{"compound": "aqueous equilibrium [Bi(NH3)3(H2O)3]³⁺ + NH3 + H2O ⇌ [Bi(NH3)4(H2O)4]³⁺", "method": "ωB97M-V/SMD//B3LYP-D4 with no outer waters", "remark": "this method missed its lab check; the method's mean absolute error on like measurements is 8.1 log units", "log10 K_assoc at T = 25 °C": 2.2, "standard reaction free energy ΔG° at 25 °C [kJ/mol]": -12.7}
{"compound": "displacement of one H2O from [Pt(H2O)4]²⁺(aq) by C3H3N2⁻(aq) to form [Pt(C3H4N2)(OH)(H2O)2]⁺(aq)", "system": "ligand, in any protonation state: pyrazole", "method": "r2SCAN-D4/SMD//B3LYP-D4 with no outer waters", "remark": "the same calculation in ωB97M-V/SMD missed its lab check; the method's mean absolute error on like measurements is 8.8 log units", "log10 K_assoc at T = 25 °C": 36.8}
{"compound": "formation of [Ga(NH3)4(H2O)2]³⁺ from [Ga(NH3)3(H2O)3]³⁺ and NH3 in water with loss of H2O", "method": "DLPNO-CCSD(T)/CBS//B3LYP-D4 plus ωB97M-V/SMD solvation with no outer waters", "remark": "the same calculation in ωB97M-V/SMD missed its lab check; the method's mean absolute error on like measurements is 9.5 log units", "log10 K_assoc at T = 25 °C": 6.7}
{"compound": "the aqueous equilibrium [Au(H2O)4]³⁺ + C2H3N3 ⇌ [Au(C2H3N3)(H2O)3]³⁺ + H2O", "system": "ligand, in any protonation state: 1,2,4-triazole", "method": "PBE0-D3(BJ)/SMD//B3LYP-D4 with 12 explicit outer waters", "remark": "the same calculation in ωB97M-V/SMD missed its lab check; the method's mean absolute error on like measurements is 2.2 log units", "log10 K_assoc at T = 25 °C": 8.8}